Simulation summary

formula	system	theory	remark	quadrupole coupling C_Q of ⁶⁷Zn [MHz]
amorphous InGaZnO4 (cooled at 3 K/ps)	Zn atom (bonded to 4 O; 2.90 Å from the defect) at interstitial H (charge +1; as a hydroxyl; nearest metals Zn at 2.4 Å, In at 2.7 Å, Zn at 2.9 Å, Ga at 3.0 Å and Zn at 3.0 Å)	LAK on r2SCAN geometries	such values missed their lab check; a learned potential made the glass; includes a lasting rearrangement of the glass	15.9